{"formula": "lead hafnium zirconium oxide (Pb2HfZrO6)", "sg": "P4mm", "case": "(100) biaxial strain, ε = +2%", "xc": "PET-OMat-S (machine-learned potential)", "energy relative to the unstrained cell [meV/atom]": 7.718, "mean in-plane stress, positive in tension [GPa]": 3.925}
{"formula": "Hf2Si2PI", "sg": "P4mm", "case": "under uniaxial strain of -1% in the [001] direction", "xc": "PBEsol", "energy relative to the unstrained cell [meV/atom]": 0.523, "uniaxial stress, positive in tension [GPa]": -0.698}
{"formula": "calcium fluoride (CaF2)", "sg": "Fm-3m", "case": "(001) biaxial strain, ε = +1%", "xc": "PBEsol", "energy relative to the unstrained cell [meV/atom]": 1.076, "mean in-plane stress, positive in tension [GPa]": 1.811}
{"formula": "zinc indium sulfide (ZnIn2S4)", "case": "2D form, uniaxial ε = +1.5% along the shortest lattice translation", "xc": "PBE", "energy relative to the unstrained cell [meV/atom]": 0.953, "uniaxial stress, positive in tension [N/m]": 1.132}
{"formula": "GeSi2O6", "sg": "C222", "case": "(001) in-plane biaxial strain of +2.25%, no out-of-plane cell relaxation", "xc": "PBE+D3(BJ)", "energy relative to the unstrained cell [meV/atom]": 9.837, "mean in-plane stress, positive in tension [GPa]": 4.623}
{"formula": "Ag-Cu-Sn compound Ag3Cu3Sn2", "sg": "Pmm2", "case": "(001) biaxial strain, ε = +2%", "xc": "PBEsol", "remark": "doubtful", "energy relative to the unstrained cell [meV/atom]": 3.868}
{"formula": "alpha-quartz SiO2", "sg": "P3221", "case": "-1% biaxial strain in the (0001) plane", "xc": "PBEsol", "energy relative to the unstrained cell [meV/atom]": 0.990, "mean in-plane stress, positive in tension [GPa]": -0.835}
{"formula": "ScTlS2", "sg": "P63/mmc", "case": "+5.4% shear strain between [0001] and [1-100]", "xc": "SevenNet-0 (machine-learned potential)", "energy relative to the unstrained cell [meV/atom]": 2.555, "shear stress [GPa]": 0.629}
{"formula": "Ti-Nb-Al compound Ti2NbAl5", "sg": "Pmm2", "case": "(100) biaxial strain, ε = -3%", "xc": "PET-OMat-S (machine-learned potential)", "energy relative to the unstrained cell [meV/atom]": 17.09, "mean in-plane stress, positive in tension [GPa]": -5.785}
{"formula": "LaNbO4", "sg": "I41/a", "case": "+1% biaxial strain in the (001) plane", "xc": "r2SCAN", "energy relative to the unstrained cell [meV/atom]": 2.169, "mean in-plane stress, positive in tension [GPa]": 2.411}
{"formula": "2H-Ge", "case": "(0001) biaxial strain, ε = -1%", "xc": "GFN1-xTB (tight binding)", "energy relative to the unstrained cell [meV/atom]": 2.315, "mean in-plane stress, positive in tension [GPa]": -1.527}
{"formula": "GaSc3O6", "sg": "R3", "case": "+1% biaxial strain in the (0001) plane, other dimensions held", "xc": "PBEsol", "energy relative to the unstrained cell [meV/atom]": 2.991, "mean in-plane stress, positive in tension [GPa]": 4.698}
{"formula": "Hf2Zr2CN3", "sg": "Imm2", "case": "-1% biaxial strain in the (010) plane", "xc": "PET-OMAD-S (machine-learned potential)", "energy relative to the unstrained cell [meV/atom]": 4.479, "mean in-plane stress, positive in tension [GPa]": -6.270}
{"formula": "Rb2Mg8YLuSb8", "sg": "C2/m", "case": "(001) biaxial strain, ε = +2%", "xc": "PET-OMAD-S (machine-learned potential)", "energy relative to the unstrained cell [meV/atom]": 5.128, "mean in-plane stress, positive in tension [GPa]": 1.376}
{"formula": "barium manganese germanide (BaMnGe)", "sg": "P4/nmm", "case": "(001) biaxial strain, ε = -2.4%", "xc": "CHGNet 0.3.0 (machine-learned potential)", "energy relative to the unstrained cell [meV/atom]": 4.023, "mean in-plane stress, positive in tension [GPa]": -0.769}
{"formula": "ordered Sn0.5Ge0.1Si0.4", "sg": "R3m", "case": "(11-20) biaxial strain, ε = -2%", "xc": "PET-MAD-S 1.6 (machine-learned potential)", "energy relative to the unstrained cell [meV/atom]": 7.807, "mean in-plane stress, positive in tension [GPa]": -2.287}